When the transition state of the gas-phase protolysis AlH(CH3)2 + HCOOH → Al(HCOO)(CH3)2 + H2 (singlet path) is calculated with ωB97X-D3(BJ), the Al-H distance (breaking bond) is 1.73 Å, the Al-H Mayer bond order (breaking bond) is 0.53, the H-O distance (breaking bond) is 1.20 Å, the H-O Mayer bond order (breaking bond) is 0.47, the Al-O distance (forming bond) is 1.89 Å and the Al-O Mayer bond order (forming bond) is 0.64.
We ran ωB97X-D3(BJ) on gaseous AlH2(NMe3)⁺ (singlet, cation of: dihydrido(trimethylamine)aluminium) and found that its Al-H distance (center to ligand) is 1.560 Å, its Al-N distance is 1.946 Å, its H-Al-H angle is 138 degrees and its H-Al-N angle is 111 degrees.
When gaseous AlH(SiH3) (name: hydrido(silyl)aluminium) is calculated with ωB97X-D3(BJ), the Al-H distance (center to ligand) is 1.601 Å, the Al-Si distance is 2.456 Å and the H-Al-Si angle is 118 degrees.
When gas-phase ligand exchange between AlF3 and SiH2Cl2 to form AlHF2 and SiHCl2F is calculated with ωB97X-D3(BJ), the Al-H distance (new bond in the first product) is 1.56 Å, the Al-H Mayer bond order (new bond in the first product) is 0.97, the Hirshfeld charge on the Al in the first product is 0.72 e, the Si-F distance (new bond in the second product) is 1.59 Å, the Si-F Mayer bond order (new bond in the second product) is 1.15 and the Hirshfeld charge on the Si in the second product is 0.43 e.
We ran ωB97X-D3(BJ) on the reactant complex of the gas-phase ligand exchange AlH(CH3)2 + SiH2Cl2 → Al(CH3)2Cl + SiH3Cl (singlet) and found that its Al-H distance (bond that the reaction breaks) is 1.62 Å, its Al-H Mayer bond order (bond that the reaction breaks) is 0.77, its Si-Cl distance (bond that the reaction breaks) is 2.10 Å, its Si-Cl Mayer bond order (bond that the reaction breaks) is 0.95, its Al-Cl distance (bond that the reaction forms) is 2.50 Å and its Al-Cl Mayer bond order (bond that the reaction forms) is 0.34.
We ran PBE0-D3(BJ) on gaseous AlH2(iBu) and found that its Al-H distance (centre to ligand) is 1.590 Å, its Al-C distance (centre to ligand) is 1.962 Å, its intrinsic atomic orbital charge on the central Al is 0.80 e and its Bader charge on the central Al is 2.24 e.
When gaseous AlH(OH)2 (name: hydridodihydroxoaluminium) is calculated with ωB97X-D3(BJ), the Al-H distance (center to ligand) is 1.569 Å, the Al-O distance (center to ligand) is 1.699 Å, the smallest H-Al-O angle is 119 degrees, the largest H-Al-O angle is 123 degrees and the O-Al-O angle is 118 degrees.
When the Al_Cu-H_i pair in copper (Cu) in #225 (supercell with 108 lattice sites) is calculated with r2SCAN, the Al-H distance (in the most stable configuration found) is 4.00 Å.
We ran ωB97X-D3(BJ) on the gas-phase ligand exchange Al(CH3CH(CH3)O)(CH3)2 + AlH3 → AlH(CH3CH(CH3)O)(CH3) + AlH2(CH3) and found that its Al-H distance (new bond in the first product) is 1.59 Å, its Al-H Mayer bond order (new bond in the first product) is 0.96, its Hirshfeld charge on the Al in the first product is 0.58 e, its Al-C distance (new bond in the second product) is 1.95 Å, its Al-C Mayer bond order (new bond in the second product) is 1.07 and its Hirshfeld charge on the Al in the second product is 0.52 e.
When the gas-phase ligand-exchange TS for AlH(CH3)2 + SiH2I2 → Al(CH3)2I + SiH3I (along the singlet reaction coordinate) is calculated with ωB97X-D3(BJ), the Al-H distance (breaking bond) is 1.72 Å, the Al-H Mayer bond order (breaking bond) is 0.37, the Si-I distance (breaking bond) is 2.73 Å, the Si-I Mayer bond order (breaking bond) is 0.64, the Al-I distance (forming bond) is 2.60 Å and the Al-I Mayer bond order (forming bond) is 0.67.
We ran PBE0-D3(BJ) on gaseous AlH2Cl and found that its Al-H distance (centre to ligand) is 1.574 Å, its Al-Cl distance (centre to ligand) is 2.097 Å, its intrinsic atomic orbital charge on the central Al is 0.85 e and its Bader charge on the central Al is 2.27 e.
When the AlH(CH3)2 + H → Al(CH3)2 + H2 abstraction transition state in the gas phase (via the spin-doublet route) is calculated with ωB97X-D3(BJ), the Al-H distance (breaking bond) is 1.82 Å, the Al-H Mayer bond order (breaking bond) is 0.44, the H-H distance (forming bond) is 0.96 Å and the H-H Mayer bond order (forming bond) is 0.42.
When the reaction AlH(CH3)2(g) + SiHCl3(g) → Al(SiCl3)(CH3)2(g) + H2(g) is calculated with ωB97X-D3(BJ), the Al-H distance (reacting bond in the first reactant) is 1.59 Å, the Al-H Mayer bond order (reacting bond in the first reactant) is 0.94, the Hirshfeld charge on the Al in the first reactant is 0.55 e, the H-Si distance (reacting bond in the second reactant) is 1.47 Å and the H-Si Mayer bond order (reacting bond in the second reactant) is 0.94.
We ran ωB97X-D3(BJ) on gaseous AlH3(py)⁻ (doublet, anion of: trihydrido(pyridine)aluminium) and found that its Al-H distance (center to ligand) is 1.634 Å, its Al-N distance is 1.919 Å, its smallest H-Al-H angle is 111 degrees, its largest H-Al-H angle is 114 degrees, its smallest H-Al-N angle is 105 degrees and its largest H-Al-N angle is 109 degrees.